Computed values

Fr2BaPbF6 in R3 by r2SCAN+SOC -> mixing energy relative to FrPbF<sub>3</sub> and FrBaF<sub>3</sub> in the R3c structure 5.946 meV per atom
Si in Ia-3, -0.5% biaxial strain in the (111) plane by PET-MAD-S 1.6 (machine-learned potential) -> E<sub>strained</sub> − E<sub>unstrained</sub> 0.505 meV per atom, mean biaxial stress (tension positive) -0.917 GPa
Ni7Cu in Fm-3m by EAM (force field) -> mean atomic volume 11 Å³ per atom
monoclinic PdSeO<sub>4</sub> in C2/c, uniaxial strain ε = +2.4% along [100] by hybrid DFT (HSE06) -> calculated band gap 3.3 eV
monoclinic Pb<sub>3</sub>Ge<sub>2</sub>HgTe<sub>6</sub> in C2/m by MACE-MPA-0 (machine-learned potential) (remark: without LO-TO splitting) -> highest Γ-point phonon frequency 123 cm⁻¹
monoclinic ordered Cd<sub>0.2</sub>Hg<sub>0.2</sub>Zn<sub>0.6</sub>S<sub>0.6</sub>Te<sub>0.4</sub> in Cm by DFT-PBEsol (remark: doubtful: the gap is so narrow that the bands may be inverted) -> directionally averaged hole effective mass (harmonic mean) 0.390 mₑ
Zn5S3SeTe in R3m by DFT-PBEsol -> C<sub>33</sub> 128.9 GPa, C<sub>44</sub> 24.90 GPa, ν (Hill average) 0.306, polycrystalline P-wave velocity 4.702 km s⁻¹, transverse elastic wave velocity in the polycrystal 2.488 km s⁻¹, Debye characteristic temperature from elastic data 297.9 K
HgB2Si8N8 in P-3m1 by rVV10 -> mean atomic volume 20 Å³ per atom